Simulation summary

formula, case, theory, remark, result
"free-standing Hf0.5Zr0.5O2 slab (parent phase: tetragonal P42/nmc, orientation: (100), cation layers: 8)", "3 NH-for-O substitution(s) per 37 Å² surface cell on each side, layer-by-layer Hf/Zr ordering, indices of the 3.6 × 3.6 × 5.2 Å bulk cell", HSE06 on r²SCAN+rVV10 geometries, not checked against measurements; it may have no barrier to the lower form; sensitive to the arrangement of H; only metastable; the k-mesh can miss a band edge, ionisation energy (mean of both faces) 5.26 eV; electron affinity (mean of both faces) 0.86 eV; theoretical band gap (counting any surface states) 4.40 eV
a free-standing (111) film of 4 cation layers cut from polar orthorhombic (Pca21) ZrO2, "polar axis c, with 4 H2O taken up on each face and 1 × (H⁺ taken off on the positive face and H⁺ added on the negative face) per 46 Å² cell", r²SCAN+rVV10, not checked against measurements; some molecules are loosely bound and turn easily; sensitive to the arrangement of H; the k-mesh can miss a band edge, ionisation energy (polarization's positive face) 6.34 eV; ionisation energy (polarization's negative face) 5.54 eV; electron affinity (polarization's positive face) 1.83 eV; electron affinity (polarization's negative face) 1.03 eV; theoretical band gap (counting any surface states) 4.51 eV
free-standing (011) slab of monoclinic (P21/c) HfO2 with 8 cation layers, "biaxially strained by +1.5%, no adsorbates", r²SCAN+rVV10, not checked against measurements; the k-mesh can miss a band edge, ionisation energy (mean of both faces) 6.29 eV; electron affinity (mean of both faces) 1.88 eV; theoretical band gap (counting any surface states) 4.41 eV